When a rhodium atom occupying an arsenic lattice site (6-fold site) in As2Se3 (C2/m, #12) (1 out of 12) is calculated with rVV10, the substitution energy is -0.76 eV.

When a silver atom occupying a vanadium lattice site in VPd3 (Pm-3m, #221) (1 out of 8) is calculated with r2SCAN+D3(BJ)-ATM (remark: doubtful: it includes the strain energy of another functional's geometry), the substitution energy is 0.49 eV.

We ran DFT-r2SCAN on Zn substituting for Si (site 2 of 2) in moganite (SiO2) (C2/c) (1 in 18) and found that its substitution energy is 9.78 eV.

We ran DFT-PBEsol on Ga substituting for B in Fe2Rh6B (Fm-3m) (1 in 4) and found that its substitution energy is 4.81 eV.

When Cd substituting for In (8-fold site) in La3Zn8In3 (C2/m) (1 in 6) is calculated with MACE-MPA-0 (machine-learned potential), the substitution energy is 0.14 eV.

When Sc substituting for Ag in L12 Pt3Ag (Pm-3m) (1 in 8) is calculated with DFT-HSE06, the substitution energy is -4.87 eV.

When Hf substituting for Zn in wurtzite ZnS (P63mc) (1 in 18) is calculated with r2SCAN+D3(BJ), the substitution energy is 1.73 eV.

We ran DFT-r2SCAN on a zirconium atom occupying a barium lattice site (4-fold site) in palmierite-type Ba3Nb2O8 (1 out of 6) and found that its substitution energy is 4.42 eV.

When F substituting for N (site 1 of 2) in Zr3CN2 (P-6m2) (1 in 12) is calculated with DFT-r2SCAN, the substitution energy is -0.51 eV.

We ran MACE-MPA-0 (machine-learned potential) on a gold atom occupying a copper lattice site in Ag3Cu2 (I4/mmm, #139) (1 out of 10) and found that its substitution energy is -0.27 eV.

We ran PET-OMAD-S (machine-learned potential) on a cadmium atom occupying a gallium lattice site in Na5GaGe2 (P2_1/m, #11) (1 out of 4) and found that its substitution energy is 0.42 eV.

When a zinc atom occupying a tantalum lattice site in B-Ta2O5 (C2/c, #15) (1 out of 12) is calculated with r2SCAN+D3(BJ), the substitution energy is 11.73 eV.